ferroelectric orthorhombic hafnia, yttrium–carbon defect pair (Y(Hf)–C(O)), most stable geometry for each charge state by DD-r²SCAN (remark: not checked against measurements) → lowest eigenvalue of the elastic dipole tensor in charge state +1, with the Fermi level at the VBM (positive for lattice expansion) 8.4 eV, middle principal elastic dipole moment at charge +1, Fermi level at VBM (sign convention: positive expands the crystal) 15.7 eV, maximum eigenvalue of the elastic dipole tensor Pij for q = +1 and EF = E_VBM (positive = expansive) 24.4 eV
diamond cubic silicon, carbon–gold defect pair (C(Si)–Au(Si)), most stable geometry for each charge state by DD-r²SCAN (remark: the spin is unsure) → lowest eigenvalue of the elastic dipole tensor in charge state -1, with the Fermi level at the VBM (positive for lattice expansion) -17.1 eV, middle principal elastic dipole moment at charge -1, Fermi level at VBM (sign convention: positive expands the crystal) -17.1 eV, maximum eigenvalue of the elastic dipole tensor Pij for q = -1 and EF = E_VBM (positive = expansive) -5.4 eV